crystal & system & theory & remark & result \\
\hline
MgZnO2 (Pmc21) with Mo on 12.5% of the Mg sites (2.6×10²¹ cm⁻³) & ordered alloy, periodic array of neutral dopants, at the undoped r2SCAN lattice, site symmetry 1, no spin-orbit coupling & r²SCAN & not checked against measurements; the host is distorted throughout the cell; another form is close in energy, and other methods may prefer it & dopant-induced shift ΔE of the lowest-lying sublevel of the minority-spin valence-band edge -0.442 eV; share of the valence-band-edge spectral weight in its lowest-energy split component (minority spin) 17 %; dopant-induced shift ΔE of the second-lowest sublevel of the minority-spin valence-band edge 0.039 eV; VBM spectral weight in the second lowest of its split levels (minority spin) 54 % \\
Bi-doped AlN (P63mc, 2.78% of N sites substituted, 1.3×10²¹ cm⁻³) & non-SOC calculation, ordered array of neutral impurities, host at its undoped r2SCAN lattice constants & TASK on r2SCAN geometries & not checked against measurements & energy shift upon doping of the lowest component of the split valence band maximum -0.168 eV; spectral weight of the lowest sublevel of the split valence band edge 85 %; shift of the second-lowest VBM sublevel (doped − undoped) 1.650 eV; spectral weight of the second-lowest sublevel of the split valence band edge 8 % \\
In2O3 (cubic, Ia-3) with a substitutional Ta content of 4.8×10²⁰/cm³ (1.56% of In lattice sites) & ordered neutral dopants, site CN = 6 (O neighbors), undoped-host lattice (r2SCAN), site sym. 2, w/o SOC & LAK on r2SCAN geometries & not checked against measurements; another form is close in energy, and other methods may prefer it & energy shift upon doping of the lowest component of the split valence band maximum -0.195 eV; spectral weight of the lowest sublevel of the split valence band edge 20 %; shift of the second-lowest VBM sublevel (doped − undoped) -0.002 eV; spectral weight of the second-lowest sublevel of the split valence band edge 75 % \\
H-substituted anatase TiO2 (I41/amd) ([H] = 1.8×10²¹ cm⁻³, 3.12% of O sites) & non-SOC calculation, ordered array of neutral impurities, host at its undoped r2SCAN lattice constants & r²SCAN & not checked against measurements & energy shift upon doping of the lowest component of the split valence band maximum -0.138 eV; spectral weight of the lowest sublevel of the split valence band edge 7 %; shift of the second-lowest VBM sublevel (doped − undoped) -0.081 eV; spectral weight of the second-lowest sublevel of the split valence band edge 76 % \\
germanium-doped cubic BN (space group F-43m), 1.56% N-site substitution, 1.3×10²¹ cm⁻³ & periodic dopant array, charge state q = 0, cell fixed to the undoped r2SCAN lattice, local symmetry 3m, no SOC & HSE06 on r2SCAN geometries & not checked against measurements; another form is close in energy, and other methods may prefer it & majority-spin VB edge shift (doped − undoped), lowest split level -0.189 eV; spectral weight of the lowest component of the split valence band maximum in the majority-spin channel 84 %; energy shift on doping of the second-lowest component of the split valence band maximum in the majority-spin channel 1.832 eV; host VBM character of the second-lowest VBM-derived majority-spin level 8 % \\
Mg-substituted SiGe (F-43m, 3.12% Mg occupancy on the Si site, 7.3×10²⁰ cm⁻³) & ordered alloy, neutral dopants in a periodic supercell, undoped r2SCAN lattice parameters, without SOC & LAK on r2SCAN geometries & not checked against measurements; its carriers are neither clearly free nor bound; the valence band edge is ill-defined & dopant-induced shift ΔE of the lowest-lying sublevel of the minority-spin valence-band edge -0.446 eV; share of the valence-band-edge spectral weight in its lowest-energy split component (minority spin) 34 %; dopant-induced shift ΔE of the second-lowest sublevel of the minority-spin valence-band edge 0.400 eV; VBM spectral weight in the second lowest of its split levels (minority spin) 64 % \\
GaN (P63mc) with Ca on 2.78% of the Ga sites (1.2×10²¹ cm⁻³) & periodic array of neutral dopants, at the undoped r2SCAN lattice, no spin-orbit coupling & HSE06 on r2SCAN geometries & not checked against measurements; the valence band edge is ill-defined & dopant-induced shift ΔE of the lowest-lying sublevel of the minority-spin valence-band edge -0.087 eV; share of the valence-band-edge spectral weight in its lowest-energy split component (minority spin) 69 %; dopant-induced shift ΔE of the second-lowest sublevel of the minority-spin valence-band edge 0.456 eV; VBM spectral weight in the second lowest of its split levels (minority spin) 27 % \\
As-doped ZnO (P63mc, 2.78% of Zn sites substituted, 1.2×10²¹ cm⁻³) & neutral dopant array, unrelaxed cell (undoped r2SCAN lattice), site symmetry m, SOC off & LAK on r2SCAN geometries & not checked against measurements; another form is close in energy, and other methods may prefer it & energy shift upon doping of the lowest component of the split valence band maximum -0.028 eV; spectral weight of the lowest sublevel of the split valence band edge 42 %; shift of the second-lowest VBM sublevel (doped − undoped) 0.027 eV; spectral weight of the second-lowest sublevel of the split valence band edge 39 % \\
ZnO (P63mc) with P on 2.78% of the Zn sites (1.2×10²¹ cm⁻³) & periodic array of neutral dopants, at the undoped r2SCAN lattice, site symmetry m, no spin-orbit coupling & TASK on r2SCAN geometries & not checked against measurements; another form is close in energy, and other methods may prefer it & energy shift upon doping of the lowest component of the split valence band maximum -0.032 eV; spectral weight of the lowest sublevel of the split valence band edge 35 %; shift of the second-lowest VBM sublevel (doped − undoped) 0.069 eV; spectral weight of the second-lowest sublevel of the split valence band edge 32 % \\